Mn substituting for Sc at the Σ5 (310)[001] symmetric tilt grain boundary in L1_2-Al3Sc, solute on the roomiest Sc site, 1.06 nm² of boundary per solute atom; DFT-r2SCAN (remark: not checked against measurements); segregation energy relative to a substitutional site in bulk Al3Sc (negative = favorable segregation): 0.26 eV